{"compound": "K₂NaZnF₆", "system": "(110) film, slab thickness of about 9 Å", "method": "HSE03", "work function [eV]": 8.55}
{"compound": "Cs₂CaCl₂I₂", "space_group": "No. 139", "method": "hybrid DFT (HSE06)", "calculated band gap [eV]": 5.37}
{"compound": "Ba₂AuN₂", "space_group": "No. 2", "system": "neutral V_N defect, 30-atom cell, μi = μi(pure element)", "method": "DFT (PBEsol)", "defect formation energy [eV]": 1.00}
{"compound": "VAu8", "space_group": "I4/mmm", "system": "(001) surface, 4.0 Å film", "method": "HSE12s", "remark": "not the ground state", "density of states within about 0.2 eV of the Fermi level [states/eV per atom]": 0.284, "largest spin moment on one atom [μB]": 2.753}
{"compound": "TaNbMo2C4", "space_group": "Cm", "method": "hybrid DFT (HSE06)", "calculated band gap [eV]": 0.00}
{"compound": "Co₅Ni₄CuAg₂", "space_group": "No. 8", "method": "MACE-MPA-0 (machine-learned potential)", "elastic Debye temperature [K]": 348.2}
{"compound": "In₆Ga₂TeSe₇", "system": "neutral Ga_Se defect (site 4 of 7) in a sheet, supercell of 32 atoms", "method": "hybrid DFT (HSE06)", "remark": "doubtful", "work function [eV]": 5.05}
{"compound": "Mg₃HgS₄", "space_group": "No. 65", "system": "neutral S_Hg defect, supercell of 32 atoms", "method": "optB88-vdW", "remark": "doubtful", "calculated widest gap near the Fermi level [eV]": 0.285}